Relaxed structures from a DFT study of interstitial Cu at the P core of the 30° Shockley partial in BP (F-43m)

They can include metastable forms and reference structures, such as a clean host or a free molecule. Learned potentials proposed many of the starting structures, and made any amorphous part.

The defect in the dipole's cell (B288CuP288, net moment 1 μB), relaxed in r2SCAN:
577
Lattice="17.1489 -15.7539 0.7958 16.2748 15.7539 -0.6512 0 0 12.8304" pbc="T T T"
P 10.006 7.538 -0.249
B 11.878 8.188 -0.156
B 22.997 8.19 -0.196
B 13.823 2.945 -0.053
P 13.773 4.91 -0.105
P 19.337 4.91 -0.083
B 15.627 5.562 -0.083
B 21.174 5.572 -0.125
P 15.609 7.526 -0.095
P 21.157 7.526 -0.134
B 17.462 8.177 -0.09
P 17.467 10.14 -0.067
P 11.893 10.165 -0.136
B 13.768 10.807 -0.076
B 19.318 10.79 -0.085
P 17.547 2.289 -0.016
B 19.38 2.949 -0.04
P 13.813 12.774 -0.011
P 19.341 12.753 -0.033
B 15.685 13.43 0.015
P 10.347 -0.361 0.103
B 12.139 0.317 0.059
B 17.626 0.325 0.063
B 10.375 -2.338 0.225
B 21.471 -2.281 0.211
P 23.419 -5.548 0.36
B 8.581 -5.023 0.373
B 25.29 -4.864 0.449
P 8.589 -3.108 0.35
P 25.293 -2.861 0.407
P 6.722 -5.627 0.468
B 4.907 -2.351 0.572
B 27.209 -2.253 0.73
P 4.969 -0.36 0.713
B 3.18 0.33 0.792
P 32.956 -0.336 0.931
B 31.144 0.336 0.973
P 3.363 2.308 0.96
B 5.264 2.948 1.034
P 27.365 -0.284 1.09
P 5.306 4.921 1.102
B 27.6 3.023 1.23
P 27.62 4.963 1.258
B 7.189 5.551 1.252
B 9.07 8.211 1.322
P 9.152 2.25 1.415
P 25.768 2.395 1.412
P 10.967 4.904 1.42
B 23.936 5.608 1.374
P 23.925 7.548 1.38
P 7.687 -0.5 1.469
B 11.009 2.935 1.482
B 22.143 2.967 1.505
P 16.562 4.907 1.53
P 22.107 4.926 1.466
B 12.828 5.563 1.48
B 18.407 5.561 1.521
P 12.815 7.534 1.464
P 18.387 7.521 1.51
B 14.678 8.182 1.505
B 20.233 8.174 1.482
P 14.689 10.149 1.529
P 20.231 10.128 1.5
B 16.551 10.801 1.547
B 20.408 0.333 1.641
P 14.766 2.288 1.577
P 20.319 2.297 1.564
B 16.609 2.944 1.576
P 16.589 12.766 1.606
B 18.446 13.425 1.599
B 16.821 -12.77 1.749
P 13.035 -0.341 1.699
P 18.578 -0.329 1.671
P 24.076 -0.275 1.668
B 9.405 0.305 1.662
B 14.864 0.324 1.673
P 14.965 -13.433 1.755
P 16.866 -10.806 1.807
B 18.727 -10.153 1.825
P 18.745 -8.186 1.848
B 15.037 -7.53 1.842
P 15.023 -5.57 1.83
B 16.868 -4.913 1.82
P 11.298 -2.98 1.833
P 16.826 -2.951 1.773
B 13.12 -2.305 1.78
B 18.668 -2.293 1.771
B 13.186 -10.14 1.854
P 13.192 -8.186 1.87
B 20.608 -7.535 1.889
P 20.602 -5.564 1.871
B 11.324 -4.939 1.88
B 22.463 -4.901 1.929
P 22.431 -2.928 1.863
B 7.648 -2.425 1.935
B 24.283 -2.233 1.922
P 24.354 -8.211 2.028
B 9.5 -7.567 1.966
P 9.495 -5.625 1.968
B 25.762 0.536 1.988
P 26.233 -5.55 2.096
B 5.8 -4.982 2.097
P 5.807 -3.038 2.126
B 28.116 -4.922 2.252
P 28.153 -2.949 2.321
B 6.04 0.309 2.299
B 30.054 -2.314 2.396
P 2.261 -0.342 2.377
B 0.444 0.332 2.42
P 30.24 -0.334 2.562
B 28.463 0.337 2.637
P 6.215 2.265 2.633
P 28.513 2.331 2.778
B 8.134 2.868 2.932
P 8.135 4.871 2.9
B 26.7 5.616 2.882
B 24.84 3.115 2.978
P 24.841 5.015 2.973
B 10.008 5.549 2.99
P 10.006 7.539 2.96
B 23.001 8.179 3.013
P 11.964 2.277 3.135
P 23.057 2.334 3.113
P 13.77 4.908 3.104
P 19.341 4.908 3.124
B 15.625 5.561 3.125
B 21.179 5.569 3.082
P 15.608 7.525 3.113
P 21.158 7.523 3.074
B 11.877 8.19 3.053
B 17.462 8.177 3.118
P 17.469 10.141 3.14
P 11.891 10.167 3.074
B 13.766 10.808 3.136
B 19.322 10.792 3.123
B 23.092 0.354 3.218
P 17.552 2.289 3.191
B 13.816 2.942 3.157
B 19.386 2.947 3.166
P 13.808 12.775 3.202
P 19.35 12.756 3.175
B 15.68 13.43 3.227
P 17.724 -13.437 3.34
P 10.249 -0.366 3.339
P 15.81 -0.332 3.285
P 21.305 -0.316 3.28
B 12.085 0.315 3.29
B 17.642 0.326 3.267
B 14.072 -12.761 3.386
B 19.597 -12.775 3.366
P 14.102 -10.801 3.437
P 19.65 -10.81 3.429
B 15.951 -10.147 3.421
P 15.962 -8.185 3.442
B 17.815 -7.531 3.447
P 17.803 -5.567 3.434
B 14.093 -4.919 3.433
P 14.054 -2.958 3.388
P 19.614 -2.949 3.4
B 10.368 -2.332 3.439
B 15.887 -2.296 3.364
B 21.459 -2.28 3.422
B 21.525 -10.167 3.489
P 10.429 -8.201 3.547
P 21.546 -8.19 3.508
B 12.268 -7.536 3.485
P 12.256 -5.583 3.474
B 19.656 -4.913 3.455
B 23.417 -7.539 3.598
P 23.421 -5.55 3.567
B 8.555 -4.987 3.59
P 8.564 -3.032 3.578
P 25.305 -2.873 3.608
Cu 7.514 -0.827 3.632
P 6.714 -5.627 3.68
B 25.295 -4.871 3.653
B 4.928 -2.349 3.789
B 27.233 -2.266 3.919
P 5.037 -0.362 3.929
B 25.798 0.531 3.874
B 3.212 0.331 3.98
P 27.475 -0.298 4.189
P 32.939 -0.336 4.159
B 31.12 0.335 4.206
P 3.368 2.308 4.162
B 5.267 2.944 4.234
P 5.308 4.919 4.306
B 27.614 3.028 4.407
P 25.793 2.389 4.477
P 27.625 4.966 4.456
B 7.19 5.548 4.459
B 9.069 8.212 4.531
P 9.118 2.234 4.637
P 10.958 4.895 4.63
B 23.934 5.609 4.608
P 23.925 7.549 4.606
B 10.991 2.919 4.695
B 22.139 2.968 4.723
P 16.562 4.906 4.737
P 22.105 4.927 4.682
B 12.823 5.557 4.688
B 18.407 5.56 4.727
P 12.813 7.529 4.671
P 18.386 7.519 4.717
B 14.677 8.179 4.712
B 20.23 8.171 4.69
P 14.69 10.146 4.736
P 20.227 10.125 4.711
P 24.181 -0.269 4.764
P 14.768 2.287 4.782
P 20.315 2.297 4.78
B 16.609 2.944 4.782
B 16.552 10.799 4.754
P 16.591 12.765 4.811
B 18.448 13.425 4.805
P 13.044 -0.341 4.895
P 18.569 -0.329 4.894
B 14.868 0.324 4.872
B 20.391 0.332 4.871
P 14.96 -13.434 4.969
B 16.818 -12.771 4.961
P 16.865 -10.806 5.016
B 18.727 -10.152 5.034
B 15.037 -7.529 5.049
P 15.023 -5.57 5.038
B 16.867 -4.914 5.028
P 11.298 -2.98 5.042
P 16.824 -2.951 4.982
B 13.12 -2.305 4.985
B 18.666 -2.294 4.981
B 9.258 0.287 4.961
B 13.189 -10.138 5.058
P 13.194 -8.185 5.077
P 18.746 -8.185 5.055
B 20.609 -7.533 5.096
P 20.605 -5.561 5.078
B 11.324 -4.939 5.084
B 22.469 -4.896 5.135
P 22.442 -2.92 5.066
B 24.307 -2.226 5.112
P 24.354 -8.212 5.235
B 9.5 -7.567 5.166
P 9.495 -5.626 5.167
P 26.23 -5.548 5.306
B 5.793 -4.986 5.313
B 7.61 -2.416 5.287
P 5.788 -3.045 5.368
B 28.11 -4.917 5.465
P 28.143 -2.939 5.537
B 30.038 -2.308 5.611
P 2.28 -0.342 5.574
B 0.466 0.332 5.617
B 5.885 0.33 5.611
P 7.6 -0.493 5.795
P 30.154 -0.324 5.796
B 28.312 0.36 5.874
P 6.18 2.282 5.862
P 28.467 2.337 5.989
B 8.12 2.875 6.149
P 8.128 4.873 6.112
B 26.706 5.603 6.088
B 24.902 2.961 6.177
P 24.874 4.933 6.175
B 10.004 5.548 6.198
P 10.005 7.537 6.167
B 22.996 8.19 6.221
P 11.97 2.276 6.34
P 23.083 2.314 6.314
P 13.771 4.907 6.311
P 19.337 4.91 6.332
B 15.625 5.56 6.332
B 21.174 5.572 6.29
P 15.608 7.524 6.321
P 21.156 7.525 6.282
B 11.877 8.188 6.259
B 17.461 8.176 6.326
P 17.466 10.139 6.349
P 11.893 10.164 6.279
B 13.767 10.806 6.34
B 19.316 10.79 6.333
B 23.227 0.359 6.399
P 17.547 2.289 6.399
B 13.819 2.942 6.364
B 19.38 2.949 6.375
P 13.812 12.773 6.404
P 19.337 12.754 6.389
B 15.684 13.43 6.43
P 17.731 -13.437 6.546
P 15.798 -0.333 6.495
P 21.378 -0.318 6.468
B 12.123 0.313 6.485
B 17.625 0.325 6.477
B 14.05 -12.768 6.596
B 19.602 -12.776 6.572
P 14.094 -10.804 6.646
P 19.652 -10.81 6.636
B 15.947 -10.15 6.629
P 15.961 -8.186 6.649
P 17.805 -5.567 6.64
B 14.09 -4.92 6.641
P 14.05 -2.958 6.596
P 19.62 -2.945 6.605
B 15.884 -2.297 6.572
B 21.471 -2.281 6.626
P 10.324 -0.37 6.551
B 21.526 -10.168 6.696
P 21.546 -8.191 6.715
B 12.266 -7.54 6.692
B 17.814 -7.531 6.654
P 12.252 -5.584 6.682
B 19.659 -4.911 6.661
B 10.368 -2.343 6.651
P 10.425 -8.204 6.753
B 23.417 -7.538 6.806
P 23.419 -5.549 6.775
B 8.577 -5.02 6.795
P 8.581 -3.104 6.8
P 25.293 -2.861 6.822
P 6.72 -5.628 6.888
B 25.29 -4.865 6.864
B 4.9 -2.345 7.005
B 27.209 -2.254 7.145
P 4.941 -0.35 7.164
B 3.16 0.334 7.219
P 32.954 -0.336 7.346
B 31.142 0.336 7.387
P 3.357 2.312 7.38
P 27.365 -0.283 7.505
B 5.258 2.958 7.458
P 5.302 4.926 7.521
B 27.6 3.022 7.644
P 27.621 4.963 7.672
B 7.187 5.553 7.67
B 9.069 8.212 7.737
P 9.141 2.24 7.841
P 25.768 2.394 7.827
P 10.963 4.9 7.836
B 23.936 5.607 7.789
P 23.926 7.546 7.795
B 11.002 2.928 7.9
B 22.143 2.967 7.92
P 16.562 4.906 7.945
P 22.107 4.925 7.881
B 12.825 5.561 7.895
B 18.407 5.56 7.936
P 12.813 7.532 7.879
P 18.387 7.52 7.926
B 14.677 8.181 7.92
B 20.232 8.172 7.898
P 14.688 10.148 7.945
P 20.23 10.127 7.917
P 14.767 2.287 7.991
P 20.319 2.297 7.979
B 16.609 2.944 7.991
B 16.549 10.8 7.963
P 16.585 12.766 8.022
B 18.439 13.425 8.017
P 13.038 -0.342 8.115
P 18.579 -0.329 8.085
P 24.076 -0.275 8.083
B 9.38 0.292 8.135
B 14.865 0.323 8.088
B 20.408 0.333 8.055
P 14.964 -13.433 8.17
B 16.82 -12.77 8.164
P 16.866 -10.806 8.222
B 18.727 -10.153 8.24
P 15.023 -5.571 8.244
B 16.868 -4.914 8.235
P 16.827 -2.951 8.187
B 13.118 -2.306 8.196
B 18.669 -2.293 8.186
P 7.66 -0.545 8.2
B 13.187 -10.141 8.268
P 13.192 -8.187 8.285
P 18.745 -8.186 8.263
B 15.037 -7.53 8.257
B 20.608 -7.534 8.304
P 20.602 -5.564 8.286
B 11.324 -4.942 8.296
B 22.463 -4.901 8.344
P 11.295 -2.982 8.255
P 22.431 -2.928 8.278
B 24.283 -2.233 8.337
P 24.353 -8.21 8.444
B 9.502 -7.569 8.379
P 9.496 -5.63 8.385
B 7.646 -2.448 8.406
B 25.763 0.535 8.402
P 26.233 -5.55 8.511
B 5.797 -4.983 8.517
P 5.805 -3.039 8.556
B 28.116 -4.922 8.668
P 28.152 -2.949 8.736
B 5.999 0.302 8.749
B 30.053 -2.314 8.812
P 2.246 -0.34 8.799
B 0.434 0.333 8.839
P 30.24 -0.334 8.977
B 28.462 0.337 9.052
P 6.207 2.266 9.055
P 28.512 2.331 9.193
P 8.132 4.873 9.316
B 26.701 5.614 9.297
B 8.129 2.872 9.351
B 24.84 3.114 9.393
P 24.841 5.014 9.388
B 10.006 5.549 9.405
P 10.005 7.539 9.375
B 23.003 8.178 9.427
P 11.968 2.276 9.549
P 23.057 2.334 9.528
P 13.771 4.907 9.519
P 19.341 4.908 9.539
B 15.625 5.561 9.54
B 21.18 5.569 9.497
P 15.608 7.525 9.528
P 21.159 7.523 9.488
B 11.877 8.19 9.468
B 17.462 8.177 9.533
P 11.891 10.167 9.49
B 19.32 10.793 9.538
B 23.091 0.354 9.633
P 17.553 2.289 9.605
B 13.818 2.942 9.572
B 19.387 2.947 9.581
P 17.468 10.141 9.555
B 13.765 10.808 9.551
P 13.806 12.775 9.617
P 19.35 12.757 9.59
B 15.677 13.431 9.643
P 15.815 -0.332 9.698
P 21.305 -0.316 9.695
B 12.094 0.313 9.706
B 17.645 0.325 9.681
P 17.721 -13.437 9.758
B 14.072 -12.761 9.801
B 19.594 -12.773 9.784
P 19.648 -10.808 9.846
B 15.95 -10.147 9.836
P 17.803 -5.567 9.849
B 14.094 -4.92 9.848
P 14.056 -2.959 9.802
P 19.614 -2.949 9.815
B 15.889 -2.296 9.779
B 21.459 -2.28 9.837
P 10.271 -0.368 9.765
P 14.102 -10.801 9.853
B 21.522 -10.163 9.907
P 15.962 -8.185 9.857
P 21.544 -8.188 9.925
B 12.269 -7.538 9.9
B 17.814 -7.531 9.862
P 12.257 -5.585 9.889
B 19.656 -4.913 9.87
B 10.359 -2.333 9.859
P 10.43 -8.203 9.961
B 23.416 -7.537 10.014
P 23.421 -5.549 9.982
B 8.566 -4.985 10.005
P 8.555 -3.039 10.001
P 25.305 -2.873 10.023
P 6.721 -5.629 10.094
B 25.295 -4.87 10.069
B 4.926 -2.346 10.201
B 27.233 -2.266 10.334
P 5.03 -0.363 10.326
B 25.798 0.531 10.29
B 3.215 0.326 10.395
P 27.475 -0.298 10.604
P 32.934 -0.336 10.577
B 31.117 0.335 10.623
P 3.368 2.306 10.578
B 5.266 2.947 10.651
P 5.307 4.921 10.722
B 27.614 3.028 10.823
P 25.793 2.389 10.892
P 27.625 4.966 10.872
B 7.189 5.551 10.874
B 9.069 8.213 10.946
P 9.127 2.237 11.045
P 10.96 4.898 11.044
B 23.935 5.609 11.023
P 23.926 7.548 11.02
B 10.996 2.924 11.106
B 22.139 2.968 11.138
P 22.105 4.926 11.097
B 12.825 5.559 11.102
B 18.408 5.56 11.142
P 12.814 7.53 11.086
P 18.387 7.52 11.132
B 14.678 8.18 11.127
B 20.231 8.172 11.104
P 20.229 10.125 11.124
P 24.181 -0.269 11.179
P 14.771 2.288 11.196
P 20.315 2.297 11.195
B 16.612 2.945 11.196
P 16.563 4.907 11.152
P 14.69 10.147 11.151
B 16.552 10.799 11.169
P 16.59 12.765 11.226
B 18.447 13.424 11.218
P 13.059 -0.341 11.306
P 18.569 -0.33 11.31
B 9.303 0.288 11.343
B 14.878 0.324 11.285
B 20.391 0.332 11.286
P 14.959 -13.434 11.386
B 16.817 -12.77 11.378
P 16.864 -10.806 11.432
B 18.726 -10.151 11.45
B 16.867 -4.914 11.444
P 16.825 -2.951 11.397
B 13.124 -2.306 11.398
B 18.666 -2.294 11.397
B 13.189 -10.138 11.473
P 13.194 -8.185 11.492
P 18.745 -8.184 11.471
B 15.037 -7.529 11.465
B 20.609 -7.531 11.512
P 15.023 -5.57 11.453
P 20.605 -5.56 11.494
B 11.327 -4.942 11.498
P 11.302 -2.983 11.452
P 22.442 -2.92 11.482
B 24.307 -2.225 11.528
B 9.503 -7.571 11.581
P 9.499 -5.634 11.578
B 22.468 -4.896 11.55
B 7.63 -2.444 11.642
P 24.353 -8.21 11.651
P 26.23 -5.548 11.721
B 5.795 -4.987 11.722
P 5.799 -3.046 11.765
B 28.11 -4.916 11.88
P 7.63 -0.54 11.89
P 28.143 -2.939 11.953
B 30.038 -2.308 12.027
P 2.28 -0.342 11.986
B 0.467 0.332 12.033
B 5.916 0.311 11.959
P 30.153 -0.324 12.212
B 28.311 0.36 12.29
P 6.192 2.269 12.265
P 28.467 2.337 12.405
P 8.13 4.874 12.524
B 26.706 5.603 12.504
B 8.127 2.876 12.558
B 24.902 2.962 12.593
P 24.874 4.933 12.591
B 10.006 5.549 12.612
P 23.083 2.314 12.73
B 23.226 0.359 12.814
P 11.976 2.28 12.752
P 15.8 -0.333 12.911
P 21.378 -0.318 12.883
P 17.731 -13.437 12.961
B 14.05 -12.768 13.012
B 19.603 -12.777 12.987
B 15.946 -10.15 13.045
P 14.052 -2.959 13.011
P 19.62 -2.945 13.021
B 15.885 -2.297 12.988
P 14.094 -10.804 13.062
P 19.652 -10.811 13.051
B 21.526 -10.168 13.112
P 15.961 -8.186 13.065
P 21.546 -8.191 13.131
B 12.266 -7.54 13.108
B 17.814 -7.531 13.07
P 12.253 -5.585 13.097
P 17.804 -5.566 13.056
B 14.09 -4.92 13.057
B 19.658 -4.911 13.077
P 10.426 -8.204 13.17
B 23.417 -7.538 13.221
